Computed values

α-aluminum hydride (at 5 GPa) was studied in PBEsol (remark: without LO-TO splitting), where its highest optical phonon frequency at Γ equals 1971 1/cm.

nickeline (nickel arsenide) ((10-10) plane strained biaxially by +3%, remaining dimensions unchanged) was studied in PET-OMat-S (machine-learned potential) (remark: without LO-TO splitting), where its highest optical phonon frequency at Γ equals 224 1/cm.

TlSnSbBr6 (P312) was studied in PET-OMAD-S (machine-learned potential) (remark: without LO-TO splitting), where its highest optical phonon frequency at Γ equals 157 1/cm.

monoclinic C3H5N5 (P2_1/c) (at 2 GPa) was studied in r2SCAN+D3(BJ) (remark: without LO-TO splitting), where its highest optical phonon frequency at Γ equals 3245 1/cm.

rhombohedral Pb6Si3C (R3m) was studied in PET-MAD-S 1.6 (machine-learned potential) (remark: without LO-TO splitting), where its highest optical phonon frequency at Γ equals 451 1/cm.

Within HSE06, MgZnGa (P63/mmc) (remark: without LO-TO splitting) is found to have a highest optical phonon frequency at Γ of 263 1/cm.

Within PBEsol, Rb2ScRuO6 (Fm-3m) (remark: without LO-TO splitting) is found to have a highest optical phonon frequency at Γ of 761 1/cm.

Within SevenNet-0 (machine-learned potential), cubic Co2CuSn (Fm-3m) (remark: without LO-TO splitting) is found to have a highest optical phonon frequency at Γ of 201 1/cm.

Within MACE-MPA-0 (machine-learned potential), orthorhombic Mo3Ru3Co2 (Pmm2) (remark: without LO-TO splitting) is found to have a highest optical phonon frequency at Γ of 191 1/cm.

Within PET-MAD-S 1.6 (machine-learned potential), trigonal In3Ga3P5As (P3m1) (remark: without LO-TO splitting) is found to have a highest optical phonon frequency at Γ of 375 1/cm.

monoclinic Ba2LaRhO6 (C2/m) was studied in MACE-MPA-0 (machine-learned potential) (remark: without LO-TO splitting), where its highest optical phonon frequency at Γ equals 664 1/cm.

monoclinic C8H4N2Se2 (P2_1/c) was studied in r2SCAN+D3(BJ) (remark: without LO-TO splitting), where its highest optical phonon frequency at Γ equals 3215 1/cm.